First-principles data

Compound	Case	Method	Remark	¹⁷O C_Q [MHz]
a-InGaZnO₄ (cooling rate 3 K/ps)	O atom (bonded to 1 In, 2 Ga and 1 Zn; 3.77 Å from the defect) at an O vacancy holding two H (charge 0; as two H on metals; the missing O was bonded to 3 Ga; nearest metals Ga at 1.6 Å, Ga at 2.1 Å, Ga at 2.8 Å, Ga at 2.9 Å and Zn at 3.3 Å)	LAK on r2SCAN geometries	such values missed their lab check; a learned potential made the glass; includes a lasting rearrangement of the glass	-2.45